{"compound": "HfPtBi", "space_group": "I4mm", "method": "SevenNet-0 (machine-learned potential)", "VRH shear modulus G [GPa]": 22.22, "E_Hill [GPa]": 61.71, "c11 [GPa]": 139.6, "c12 [GPa]": 96.51, "c13 [GPa]": 78.96, "c33 [GPa]": 90.00}
{"compound": "NbW4", "space_group": "R-3m", "method": "MACE-MPA-0 (machine-learned potential)", "wavenumber of the lowest-lying optical phonon at the Brillouin zone centre (negative if imaginary) [cm-1]": 155.2}
{"compound": "Cu6As2P3Br3", "space_group": "R3", "system": "Pb_As (site 1 of 2), sublattice concentration 1/4", "method": "DFT (PBE)", "remark": "doubtful", "net spin magnetization integrated over the cell [μB]": 0.366, "largest local spin magnetic moment μ_spin [μB]": 0.023}
{"compound": "1T-SnSSe", "system": "freestanding sheet, 4 layers thick", "method": "PBE+D3(BJ)", "mean nearest-neighbour distance [Å]": 2.639, "thickness between the outermost atoms [Å]": 20.90, "average spacing between adjacent layers [Å]": 5.940}